First-principles data

Crystal & Symmetry & Case & Theory & Mean distance to the nearest neighbour [Å] & Shortest distance from Cl to its first shell of neighbours [Å] & Longest distance from Cl to its first shell of neighbours [Å] \\
\hline
RbCdSbCl6 & P312, #149 & (0001) biaxial strain, ε∥ = +2.4%, ε⊥ = 0 & HSE06 hybrid DFT & 2.761 & 2.676 & 2.677 \\